DFT results

dissociation of adsorbed Ru(CH2CHCH) into Ru* and CH2CHCH* on Ru(0001) was studied in r2SCAN+rVV10//rev-vdW-DF2 (remark: the same calculation in rev-vdW-DF2 missed its lab check), where its Ea from the adsorbed reactant equals 0.30 eV.